* BaCF (space group C2/m): DFT-LDA (remark: doubtful: it includes the strain energy of another functional's geometry) E_f -1.92 eV/atom
* Al2In2NPAs2 (space group C2): GGA-PBEsol E_f -0.30 eV/atom
* In3Rh2Ti3 (space group P-62m, No. 189): LAK (remark: doubtful: it includes the strain energy of another functional's geometry) E_f -0.49 eV/atom
* As3B4Ga2N3 (space group Amm2, No. 38): r2SCAN meta-GGA (remark: doubtful: it includes the strain energy of another functional's geometry) E_f 0.05 eV/atom
* Co5CuGe3 (space group P6_3/mcm, No. 193): PET-OMat-S (machine-learned potential) E_f -0.11 eV/atom
* La2Ni4ZnTl3 (space group P-4m2): vdW-DF (remark: doubtful: it includes the strain energy of another functional's geometry) E_f -0.01 eV/atom
* Hf2Mo3Nb (space group R-3m, No. 166): PBEsol+D3(BJ) E_f -0.11 eV/atom
* SiSm2Zn (space group P4/mmm, No. 123): SevenNet-0 (machine-learned potential) E_f -0.49 eV/atom
* HfNiSi3 (space group P2/m, No. 10): GGA-PBEsol E_f -0.62 eV/atom
* Ca3NdPd4 (space group P4/mmm, No. 123): MACE-MPA-0 (machine-learned potential) E_f -0.71 eV/atom
* PdPt3Te8 (space group R-3m, No. 166): HSE06+D3(BJ) (remark: doubtful: it includes the strain energy of another functional's geometry) E_f -0.39 eV/atom
* Au2Mo (space group P6/mmm, No. 191): RPA@PBEsol (remark: doubtful: it includes the strain energy of another functional's geometry) E_f 0.31 eV/atom
* AlHfO6Ta (space group P4_2nm, No. 102): MACE-MPA-0 (machine-learned potential) E_f -3.27 eV/atom
* C4Hf5P (space group Immm, No. 71): MACE-MPA-0 (machine-learned potential) E_f -0.98 eV/atom
* ordered Ag2Te0.5Se2.5 (space group I4/m, No. 87): GGA-PBEsol E_f -0.05 eV/atom
* AgCdS4TlZn (space group Aem2, No. 39): HSE06 hybrid DFT E_f -0.51 eV/atom
* HfPt2Se3Te3 (space group P31m, No. 157): rev-vdW-DF2 E_f -0.51 eV/atom
* SrAu2GeS2Se2 (space group P21212), P21212 order with 54% unlike pairs: r2SCAN meta-GGA E_f -0.79 eV/atom
* InMnSi (space group Pnma, No. 62): MACE-MPA-0 (machine-learned potential) (remark: doubtful: it relaxed to a cell whose proportions differ from the given one's by over 8%) E_f 0.22 eV/atom
* ordered In0.6Al0.4P0.6Sb0.4 (space group Imm2, No. 44): WC (remark: doubtful: it includes the strain energy of another functional's geometry) E_f -0.20 eV/atom
* CdSiAsP (space group I212121): r2SCAN meta-GGA E_f -0.24 eV/atom
* Fe4MnPt3 (space group Pmm2, No. 25): r2SCAN meta-GGA (remark: not the ground state; doubtful: it includes the strain energy of another functional's geometry) E_f -0.15 eV/atom
* CoHf3PdSi4 (space group Cm, No. 8): PET-OMat-S (machine-learned potential) E_f -0.73 eV/atom
* BiOPS2 (space group P4/nmm, No. 129): PBEsol+D3 (remark: doubtful: it includes the strain energy of another functional's geometry) E_f -0.57 eV/atom
* W3MoO12 (space group Pmm2): GGA-PBEsol E_f -2.16 eV/atom
* Nb2Si4Ti3 (space group P2_1/c, No. 14): MS-PBEl (remark: doubtful: it includes the strain energy of another functional's geometry) E_f -0.74 eV/atom
* C3GeSi10 (space group R3m, No. 160): SOGGA (remark: doubtful: it includes the strain energy of another functional's geometry) E_f 0.62 eV/atom
* FeO4S (space group C2/c, No. 15): WC (remark: doubtful: it includes the strain energy of another functional's geometry) E_f -1.16 eV/atom [measured: FeO4S (phase not stated): formation enthalpy = -928.4 kJ/mol (298 K)]
* CdCr2GeO6 (space group R3, No. 146): GGA-PBEsol E_f -1.68 eV/atom
* SrSn4Se4S (space group Immm): PET-OMat-S (machine-learned potential) E_f -0.75 eV/atom
* S6TiW2 (space group P-6m2, No. 187): HSE06 hybrid DFT (remark: doubtful: it includes the strain energy of another functional's geometry) E_f -1.01 eV/atom
* Ca4AgGeN2 (space group Amm2): SOGGA (remark: doubtful: it includes the strain energy of another functional's geometry) E_f -0.66 eV/atom